Computed values

amorphous Ga-Zn-O with Ga:Zn = 1:2, Zn atom (bonded to 4 O; 2.87 Å from the defect) at interstitial H (charge +1; as a hydroxyl; nearest metals Ga at 2.4 Å, Zn at 2.4 Å, Zn at 2.5 Å, Zn at 2.9 Å and Zn at 3.0 Å) by LAK on r2SCAN geometries (remark: such values missed their lab check; a learned potential made the glass; includes a lasting rearrangement of the glass) -> ⁶⁷Zn C_Q 17.1 MHz
amorphous Ga-Zn oxide (Ga:Zn = 1:5), Zn atom (bonded to 4 O; 3.59 Å from the defect) at interstitial H (charge -1; as H on metal; nearest metals Zn at 1.7 Å, Zn at 1.7 Å, Zn at 2.2 Å, Zn at 2.8 Å and Zn at 3.4 Å) by r2SCAN (remark: such values missed their lab check; a learned potential made the glass; usually not the lowest form at this charge; the sign means little, as η is near 1) -> ⁶⁷Zn C_Q -7.2 MHz, electric field gradient asymmetry parameter 0.94